First-principles data

Crystal  Space group  Functional  Result
TaNb2N5  #63  the Wannier-Mott model (on r²SCAN's masses and permittivity)  radius of the exciton by the Wannier-Mott model 24.0 Å; binding energy of the exciton by the Wannier-Mott model 0.028 eV
Cd7Te6Br2  P-4m2  r²SCAN+rVV10  calculated band gap 1.23 eV
InTeI  #14  rev-vdW-DF2  energy of formation -0.39 eV/atom
PaAs  Fm-3m  PBEsol, at 300 K with vibrations  volume at 300 K with vibrations by PBEsol 23.55 Å³ per atom